Q: What does HSE06 on r²SCAN geometries give for a Zn atom (bonded to 4 O; 3.45 Å from the defect) at an O vacancy holding one H (charge +1; as H on metal; the missing O was bonded to 1 Ga and 2 Zn; nearest metals Ga at 1.7 Å, Zn at 1.8 Å, Zn at 2.4 Å, Zn at 3.3 Å and Zn at 3.4 Å) in underdense amorphous InGaZnO$_{4}$ of density 5.53 g/cm³ (remark: such values missed their lab check; a learned potential made the glass)?
A: The ⁶⁷Zn quadrupole coupling C_Q (eQV_zz/h) is 32.7 MHz.

Q: What does HSE06 on r²SCAN geometries give for a Zn atom (bonded to 5 O; 3.46 Å from the defect) at an O vacancy holding one H (charge +1; as H on metal; the missing O was bonded to 3 In; nearest metals In at 2.1 Å, In at 2.2 Å, In at 2.6 Å, Zn at 3.3 Å and Zn at 3.5 Å) in amorphous In-Ga-Zn oxide (In:Ga:Zn = 3:1:2) (remark: such values missed their lab check; a learned potential made the glass)?
A: The ⁶⁷Zn quadrupole coupling C_Q (eQV_zz/h) is 6.5 MHz.

Task: estimate the r2SCAN result for a Zn atom (bonded to 4 O; 3.44 Å from the defect) at an O vacancy holding two H (charge +2; as one H on metal and a hydroxyl; the missing O was bonded to 2 In and 2 Zn; nearest metals Zn at 1.9 Å, In at 2.0 Å, In at 2.3 Å, Zn at 3.0 Å and Zn at 3.5 Å) in amorphous In-Zn-O with In:Zn = 1:2 (remark: such values missed their lab check; a learned potential made the glass; the sign means little, as η is near 1).
Answer: ⁶⁷Zn quadrupole coupling C_Q (eQV_zz/h) -7.1 MHz and EFG asymmetry parameter η 0.94

Q: What does r2SCAN give for a Zn atom (bonded to 5 O; to 4 O without the defect; 2.60 Å from the defect) at interstitial H (charge +1; as a hydroxyl; nearest metals Zn at 2.5 Å, Zn at 2.6 Å, In at 2.8 Å, Zn at 2.8 Å and Zn at 2.9 Å) in amorphous In-Ga-Zn-O (In:Ga:Zn = 1:1:2) (remark: such values missed their lab check; a learned potential made the glass)?
A: The ⁶⁷Zn quadrupole coupling C_Q (eQV_zz/h) is 15.1 MHz and the EFG asymmetry parameter η is 0.35.

Q: What does r2SCAN give for a Zn atom (neighbours O at 1.94, 1.97 and 2.03 Å; H at 1.67 Å; nearest metal Zn at 2.78 Å; 1.67 Å from the defect) at an O vacancy holding two H (charge +2; as one H on metal and a hydroxyl; the missing O was bonded to 4 Zn; nearest metals Zn at 2.0 Å, Zn at 2.3 Å, Zn at 2.3 Å, Zn at 2.3 Å and Zn at 3.5 Å) in amorphous In-Ga-Zn-O (In:Ga:Zn = 1:1:4) (remark: such values missed their lab check; a learned potential made the glass; the sign means little, as η is near 1)?
A: The ⁶⁷Zn quadrupole coupling C_Q (eQV_zz/h) is 15.4 MHz and the EFG asymmetry parameter η is 0.83.